crystal & space group & theory & result \\
\hline
Cs2OsO5 & Fmm2 & r2SCAN+rVV10 & valence-band separation E$_{v1}$ − E$_{v2}$ 0.44 eV \\
Ba2MnS4 & I4/mmm & r2SCAN+rVV10 & electron occupation of the 5p subshell per barium atom 6.0; centroid of the occupied Ba 5p PDOS (E$_F$ = 0) -11.82 eV; electron occupation of the 3d subshell per manganese atom 5.3; centroid of the occupied Mn 3d PDOS (E$_F$ = 0) -3.17 eV; electron occupation of the 3p subshell per sulfur atom 5.0; centroid of the occupied S 3p PDOS (E$_F$ = 0) -1.90 eV \\
C$_{12}$H$_{18}$Br$_2$N$_2$O$_2$ & P-1 & r2SCAN+rVV10 & ⟨q$_{Bader}$⟩(C) 0.21 e; ⟨q$_{Bader}$⟩(H) 0.23 e; ⟨q$_{Bader}$⟩(O) -1.24 e; ⟨q$_{Bader}$⟩(N) -1.34 e; ⟨q$_{Bader}$⟩(Br) -0.74 e \\
NiNb2Te2O10 & P-1 & r2SCAN+U & volume per atom 12.7 Å³ per atom \\
AuGaI2Br2 & P1 & r2SCAN+rVV10 & hole effective mass along a direction 11° from [10−1] 1.2 m₀; hole effective mass along a direction 8° from [110] 1.9 m₀; hole effective mass along a direction 19° from [01−1] 2.1 m₀ \\
YMgB$_4$ & Pbam & r²SCAN & unscreened Drude plasma energy 4.17 eV; smallest principal Drude plasma energy ħω_p 2.89 eV; lowest plasmon energy ħω_pl 18.32 eV; solar energy absorption of an opaque layer 54 %; visible light transmittance of a 10 nm film 41 %; spectral width of the hyperbolic regime 0.00 eV \\
Sr$_2$Ag$_4$ZnGa$_3$ & P-4m2 & r²SCAN & Im ε$_{inter}$ at ħω = 0.5 eV 75; Im ε$_{inter}$ at ħω = 0.75 eV 44; Im ε$_{inter}$ at ħω = 1 eV 34; Im ε$_{inter}$ at ħω = 1.25 eV 25; Im ε$_{inter}$ at ħω = 1.5 eV 22; Im ε$_{inter}$ at ħω = 2 eV 12 \\
ordered Hg$_{0.5}$Zn$_{0.5}$Te & R3m & r2SCAN+rVV10 & C11 72.9 GPa; C12 33.5 GPa; C13 31.6 GPa; C33 83.6 GPa; C44 16.0 GPa; C14 -6.9 GPa \\